First-principles data

compound  space group  case  functional  remark  result
β-Ga2O3  C2/m  F on O's site next to S on O's site, charge +1, on the O site with 3 Ga at 1.84 to 1.94 Å, atom: S with 3 Ga at 2.18 to 2.31 Å, 1 F at 2.80 Å and 1 O at 2.82 Å, part of the defect  r²SCAN  -  ground-state q_Bader(S) -0.97 e
Ag  Fm-3m  S on Ag's site at the top of the slip by 1/6[11-2] on (111)  r²SCAN  -  net atomic charge of S from Bader analysis, site nearest the fault plane -0.69 e; distance between sulfur and its closest atom, for S on the site nearest the fault plane 2.805 Å; Bader charge of S far from the fault -0.68 e; nearest-neighbor distance of S far from the fault 2.919 Å; ΔV_rel at a site remote from the fault plane 1.6 Å3
zinc monoxide  #186  sulfur on the oxygen site at the (101̄0) inversion domain boundary (IDB*), charge 0  r²SCAN  -  net atomic charge of S from Bader analysis, site nearest the fault plane -1.02 e; distance between sulfur and its closest atom, for S on the site nearest the fault plane 2.228 Å; Bader charge of S far from the fault -1.00 e; nearest-neighbor distance of S far from the fault 2.237 Å; ΔV_rel at a site remote from the fault plane 11.9 Å3
bare Mo(110) slab  -  S atom (in C4H4S; bonded to C, and to 2 Mo of the surface) of reacted thiophene (rearranged), coverage 0.89 per nm²  r2SCAN on r2SCAN+rVV10 geometries  other products may be lower  ground-state partial charge on S from Bader analysis -0.41 e; q_Bader(S) with the core hole (hole charge included) -0.39 e; Bader electron gain ΔN of the adsorbate in response to core ionization (overestimates the transferred charge) 0.82
GaAs(100)-(2×2), ending in As-S pairs  -  surface S atom (bonded to As and 2 Ga; 0.4 Å below the surface's top heavy atom; one of 4 alike)  r2SCAN on r2SCAN+rVV10 geometries  -  ground-state partial charge on S from Bader analysis -0.76 e; q_Bader(S) with the core hole (hole charge included) -0.52 e
amorphous Al₂O₃ surface with OH at an areal density of 7.2 nm⁻²  -  S atom (bonded to 3 O and C) of intact adsorbed MeSO3H, coverage 0.90 per nm²  r2SCAN on r2SCAN+rVV10 geometries  one small patch, and a learned potential made the glass; the surface is metastable, as it has a lower form; at best metastable, as a reacted form is lower  ground-state partial charge on S from Bader analysis 3.17 e; q_Bader(S) with the core hole (hole charge included) 2.33 e; Bader electron gain ΔN of the adsorbate in response to core ionization (overestimates the transferred charge) 0.11
wurtzite AlN  P63mc  S on N's site next to a vacancy of Al, charge -2, atom: S with 3 Al at 2.20 to 2.23 Å, part of the defect  r²SCAN  -  ground-state q_Bader(S) -1.60 e
low quartz (silicon(IV) oxide)  -  sulfur-oxygen pair (S(O)–Oᵢ), charge -2, atom: S with 1 Si at 1.97 Å, part of the defect  r²SCAN  -  ground-state q_Bader(S) -1.36 e
(1̄11)-oriented monoclinic HfO₂ after surface hydroxylation (2.3 × 10¹⁴ terminal and 2.3 × 10¹⁴ bridging OH groups/cm²)  -  S atom (bonded to H and C, and to Hf of the surface; donating an H bond to O) of intact adsorbed EtSH, coverage 0.76 per nm²  r2SCAN on r2SCAN+rVV10 geometries  -  ground-state partial charge on S from Bader analysis -0.23 e; q_Bader(S) with the core hole (hole charge included) -0.15 e; Bader electron gain ΔN of the adsorbate in response to core ionization (overestimates the transferred charge) 0.22
2×1-reconstructed Si(100) slab with both atoms of every dimer singly H-terminated  -  S atom (in F4S, which has no bond to the surface; bonded to 4 F) of reacted SF6 (split into F4S (with no bond to the surface) and 2 × F (on Si)), coverage 0.85 per nm²  r2SCAN on r2SCAN+rVV10 geometries  other products may be lower  ground-state partial charge on S from Bader analysis 2.63 e
bare Cu(111)  -  S atom (bonded to H, and to 3 Cu of the surface) of intact adsorbed SH, coverage 1.14 per nm²  r2SCAN on r2SCAN+rVV10 geometries  -  ground-state partial charge on S from Bader analysis -0.34 e; q_Bader(S) with the core hole (hole charge included) -0.35 e; Bader electron gain ΔN of the adsorbate in response to core ionization (overestimates the transferred charge) 0.70
0.25 ML O(hcp)/Ru(0001)-(2×2)  -  S atom (in F3S, which has no bond to the surface; bonded to 3 F) of reacted SF6 (split into F3S (with no bond to the surface) and 3 × F (on Ru)), coverage 0.99 per nm²  r2SCAN on r2SCAN+rVV10 geometries  other products may be lower  ground-state partial charge on S from Bader analysis 2.63 e
bare Ir(111) slab  -  S atom (in F3S; bonded to 3 F, and to 3 Ir of the surface) of reacted SF4 (split into F3S (on Ir) and F (on Ir)), coverage 0.98 per nm²  r2SCAN on r2SCAN+rVV10 geometries  other products may be lower  ground-state partial charge on S from Bader analysis 1.68 e; q_Bader(S) with the core hole (hole charge included) 1.03 e; Bader electron gain ΔN of the adsorbate in response to core ionization (overestimates the transferred charge) 1.14
pristine NiAl (110) facet  -  S atom (bonded to 2 Ni and 2 Al of the surface) of reacted SF4 (split into S (on Al and Ni), 2 × F (on Al and Ni) and 2 × F (on Al)), coverage 1.08 per nm²  r2SCAN on r2SCAN+rVV10 geometries  other products may be lower  ground-state partial charge on S from Bader analysis -1.09 e; q_Bader(S) with the core hole (hole charge included) -0.79 e; Bader electron gain ΔN of the adsorbate in response to core ionization (overestimates the transferred charge) 0.71
bare Rh(111) slab  -  S atom (in C4H9S; bonded to C, and to 3 Rh of the surface) of reacted BuSH (split into C4H9S (on Rh) and H (on Rh)), coverage 1.01 per nm²  r2SCAN on r2SCAN+rVV10 geometries  other products may be lower  ground-state partial charge on S from Bader analysis -0.17 e; q_Bader(S) with the core hole (hole charge included) -0.28 e; Bader electron gain ΔN of the adsorbate in response to core ionization (overestimates the transferred charge) 0.98